DFT results

Measurements on B2O3 (amorphous) find a bulk modulus of 12.1 GPa (293 K).
Task: estimate the r2SCAN+rVV10 result for B2O3-I.
Answer: incompressibility 60 GPa

Q: What does r2SCAN give for Heusler Ru2TiSn (Fm-3m, #225)?
A: The incompressibility is 225 GPa.

Q: What does r2SCAN give for CuAu2O4 (Fddd, #70)?
A: The incompressibility is 103 GPa.

Task: estimate the r2SCAN result for Ba5Mo3Tc2O15 (R-3m, #166).
Answer: incompressibility 184 GPa

Q: What does r2SCAN give for TiVPd2Si2 (P21/m, #11)?
A: The incompressibility is 169 GPa.

Q: What does r2SCAN give for NbMn2GaC2 (P63/mmc, #194)?
A: The incompressibility is 171 GPa.

Q: What does r2SCAN+rVV10 give for RbMn2AsTe (I4mm, #107)?
A: The incompressibility is 28 GPa.

Q: What does r2SCAN+U give for Cs3FeI3Br2F (Pc)?
A: The incompressibility is 10 GPa.

Q: What does PBEsol give for Ti3Nb2Fe3Ru2Sb5 (Imm2, #44)?
A: The incompressibility is 151 GPa.

Task: estimate the r2SCAN result for LaMn6Te8 (Fm-3m, #225).
Answer: incompressibility 48 GPa

Q: What does r2SCAN give for Pd3Te2 (Cmcm, #63)?
A: The incompressibility is 115 GPa.

Q: What does r2SCAN+U give for LuCu3O4 (Pm-3n, #223)?
A: The incompressibility is 182 GPa.